| Formula | Symmetry | Case | Functional | Calculated energy gap [eV] |
|---|---|---|---|---|
| orthorhombic Al₃La₂C | Imm2 | - | AM05 | 0.00 |
| Au2Al2Se3S | Pm | - | r2SCAN+rVV10+SOC | 1.54 |
| monoclinic Ga₅As₄Sb | Cm | - | DFT-HSE06 | 0.92 |
| orthorhombic Ga₃BP₄ | Pmm2 | - | DFT-HSE06 | 1.57 |
| CaCd2ZnS4 | R3m | - | HISS | 2.91 |
| orthorhombic LuGeNO₂ | Imma | - | BEEF-vdW | 1.21 |
| tetragonal ZnMg₂O₃ | I4/mmm | +1.6% uniaxial strain along [001], other dimensions held | HSEsol | 4.01 |
| rhombohedral HgCd₃Se₄ | R3m | - | DD-r2SCANH | 1.02 |
| tetragonal InBa₅ | P4/mmm | -1.2% biaxial strain in the (100) plane | DFT-HSE06 | 0.00 |
| rhombohedral Sc₅N₄ | R-3m | - | HSE06+D3(BJ) | 0.00 |
| AuHg2BSe2S2 | Pmn21 | - | DFT-HSE06 | 1.28 |
| trigonal Hg₂Mg₂SSe₃ | P3m1 | - | DFT-r2SCAN | 0.49 |